Simulation summary

When the reaction Hf(MeCp)2Me2 → HfC7H10* + C6H7* + CH3* (in which further bonds part too; Hf(MeCp)2Me2 = dimethylbis(methylcyclopentadienyl)hafnium) on bare Ru(0001) (1.57 nm² cell, gas at 10 Pa) is calculated with transition-state theory on r²SCAN+rVV10 (remark: this method missed its lab check on sticking probabilities; a higher saddle may lie on the way; a lower path may exist; other bonds change too; the adsorbed molecule has a nearly broken bond; the saddle may be that of another motion), the Arrhenius activation energy of the reaction from the adsorbed state at 250 °C is 0.11 eV, the log10 of the prefactor of the reaction from the adsorbed state in s⁻¹ at 250 °C is 13.1 and the log10[k(250 °C)/s⁻¹] for the adsorbed precursor state reacting is 12.0. We ran transition-state theory on rev-vdW-DF2//r²SCAN+rVV10 on the reaction SiH3(NSi2H6) → SiH3* + NSi2H6* at a full inhibitor layer of aniline (bound by aniline → C6H6N* + ½ H2; 5.4 per nm²), less one molecule per cell, on clean Cu(111) (1.48 nm² cell, gas at 10 Pa) (remark: not checked against measurements; includes a rearrangement of the surface; other bonds change too; the inhibitors move aside, over an unknown barrier; the product can fall back, so it assumes a further step that takes 1 s; with estimated vibrations) and found that its log10(r$_{net}$ / s⁻¹) per site at 150 °C, competing reactions neglected is -19.7, its log10(r$_{net}$ / s⁻¹) per site at 250 °C, competing reactions neglected is -18.8 and its log10(r$_{net}$ / s⁻¹) per site at 350 °C, competing reactions neglected is -18.2. When the reaction O-H* + Hf(MeCp)2Me(OMe) → O-Hf(MeCp)2Me* + MeOH (Hf(MeCp)2Me(OMe) = methoxo(methyl)bis(methylcyclopentadienyl)hafnium) at a full inhibitor layer of ethanol (bound by EtOH + OH* → C2H5O* + H2O; 5.9 per nm²), less one molecule per cell, on OH-terminated amorphous HfO$_2$ (6.7 OH nm⁻²) (1.19 nm² cell, gas at 10 Pa) is calculated with transition-state theory on rev-vdW-DF2//r²SCAN+rVV10 (remark: not checked against measurements; a spectator ligand has slipped on or left its metal; one patch of a glass that a learned potential made; with estimated vibrations), the log10[k(250 °C)/s⁻¹] for the adsorbed precursor state reacting is -17.2. We ran transition-state theory on optB88-vdW//r²SCAN+rVV10 on tricarbonyl(cycloheptatriene)molybdenum adsorbed on a full inhibitor layer of trimethoxy(propyl)silane (bound by Si(nPr)(OMe)3 → SiC5H13O2* + CH3O*; 1.7 per nm²) on clean TiN(100) (1.78 nm² cell, gas at 10 Pa) (remark: not checked against measurements; with estimated vibrations) and found that its base-10 logarithm of the equilibrium fractional coverage of the intact adsorbate at 250 °C, without reactions is -6.2. When the reaction [C6H6N]* + HfCp2Cl2 → Cl* + [C6H6N]Hf(C5H5)2Cl* (HfCp2Cl2 = dichlorobis(cyclopentadienyl)hafnium) at a full inhibitor layer of aniline (bound by aniline → C6H6N* + ½ H2; 2.7 per nm²), less one molecule per cell, on clean W(110) (1.48 nm² cell, gas at 10 Pa) is calculated with transition-state theory on rev-vdW-DF2//r²SCAN+rVV10 (remark: not checked against measurements; from a constrained structure, not a true saddle; the product can fall back, so it assumes a further step that takes 1 s; with estimated vibrations), the log10(r$_{net}$ / s⁻¹) per site at 150 °C, competing reactions neglected is -7.0, the log10(r$_{net}$ / s⁻¹) per site at 250 °C, competing reactions neglected is -6.0 and the log10(r$_{net}$ / s⁻¹) per site at 350 °C, competing reactions neglected is -7.3. When the reaction Ru(cymene)(chd·H)* + H2 → RuH(cymene)(chd·H)* + H* (with that H on an atom that held the fragment) on amorphous SiO2 with 4.1 OH per nm², carrying the product of O-H* + Ru(cymene)(chd) → O-Ru(cymene)(chd·H)* (1.45 nm² cell, gas at 10 Pa) is calculated with transition-state theory on ωB97M-V//r²SCAN+rVV10 (remark: not checked against measurements; a lower path may exist; one patch of a glass that a learned potential made; the precursor's own reaction is doubtful; the slab has a lower form), the Arrhenius activation energy of the reaction from the adsorbed state at 250 °C is 1.20 eV, the log10[k(250 °C)/s⁻¹] for the adsorbed precursor state reacting is -1.7 and the log10 of the forward rate per site in s⁻¹ at 250 °C, ignoring the reverse reaction is -7.7.